Simulation summary

[PET-OMat-S (machine-learned potential)] LiZrCoPb [P42/mmc]: energy relative to the F-43m ordering = 181.4 meV/atom
[SevenNet-l3i5 (machine-learned potential)] HgSrBaGe [P42/mmc]: energy relative to the F-43m ordering = 57.19 meV/atom
[OFR2] ZrRuCoGa [P42/mmc] (remark: doubtful: it includes the strain energy of another functional's geometry): energy relative to the F-43m ordering = 4.624 meV/atom
[r²SCAN-L] MgFeMnV [P42/mmc] (remark: doubtful: it includes the strain energy of another functional's geometry): energy relative to the F-43m ordering = 5.779 meV/atom
[HSE06] GaNiCoTa [P-42m] (remark: doubtful: it includes the strain energy of another functional's geometry): energy relative to the F-43m ordering = -223.4 meV/atom
[HSE06] AgSnBi [P42/mmc] (remark: doubtful: it includes the strain energy of another functional's geometry): energy relative to the F-43m ordering = -14.20 meV/atom
[B3LYP] HoNaRbKF6 [P4/nmm] (remark: doubtful: it includes the strain energy of another functional's geometry): energy relative to the F-43m ordering = 44.77 meV/atom
[PET-MAD-S 1.6 (machine-learned potential)] SnAuSb [P4/nmm]: energy relative to the F-43m ordering = 11.55 meV/atom